Simulation summary

Compound, Space group, Functional, Remark, Enthalpy of mixing ΔH_mix from the P42/mnm end members NbS₂ and TaS₂ [meV atom⁻¹]
orthorhombic ordered Ta₀.₇₅Nb₀.₂₅S₂, No. 71, LDA, doubtful: it includes the strain energy of another functional's geometry, -2.394
tetragonal ordered Ta₀.₅Nb₀.₅S₂, No. 109, r2SCAN, doubtful: the cell and its end members may not have kept one structure, -4.051